Computed values

F5H2NTe (P2_1) by hybrid DFT (HSE06) => calculated direct band gap 4.80 eV, bandgap calculated with spin–orbit coupling (SOC) 4.64 eV, calculated minimum direct band gap with spin-orbit coupling 4.81 eV
HfI2N2Zr (Pmm2) by hybrid DFT (HSE06) => calculated direct band gap 2.38 eV, bandgap calculated with spin–orbit coupling (SOC) 2.24 eV, calculated minimum direct band gap with spin-orbit coupling 2.24 eV
B1 AgBr by DFT (r2SCAN) => calculated direct band gap 3.20 eV; vs lab value: AgBr (phase not stated): smallest direct gap = 4.44 eV (4.2 K, exciton peak plus binding energy, optical absorption)
Y[B(OH)4](SO4)·2H2O (P-1) by hybrid DFT (HSE06) => calculated direct band gap 7.66 eV, bandgap calculated with spin–orbit coupling (SOC) 7.50 eV
CrO6P2 (C2/c) by hybrid DFT (HSE06) => calculated direct band gap 4.85 eV
K2Cr2TiTe6 (C2/m) by hybrid DFT (HSE06) => calculated direct band gap 0.57 eV
F6KRuTl (I-4m2) by hybrid DFT (HSE06) => calculated direct band gap 2.57 eV
Cl2Cr2O (Fddd) by hybrid DFT (HSE06) => calculated direct band gap 4.06 eV
Ag5Bi2F12 (C2/m) by hybrid DFT (HSE06) => calculated direct band gap 1.42 eV, bandgap calculated with spin–orbit coupling (SOC) 1.35 eV
K2O12P4Yb (I-4) by hybrid DFT (HSE06) => calculated direct band gap 2.46 eV, bandgap calculated with spin–orbit coupling (SOC) 1.83 eV, calculated minimum direct band gap with spin-orbit coupling 1.83 eV
Co2Cr3O12 (Pbcn) by hybrid DFT (HSE06) => calculated direct band gap 2.33 eV
ISbTe (C2/m) by GW (G0W0 from r2SCAN) => calculated direct band gap 1.81 eV, quasiparticle weight at the valence band maximum 0.76, quasiparticle weight at the conduction band minimum 0.77, bandgap calculated with spin–orbit coupling (SOC) 1.29 eV, calculated minimum direct band gap with spin-orbit coupling 1.61 eV; vs lab value: ISbTe (phase not stated): optical gap = 1.25 eV (along c, E parallel to c)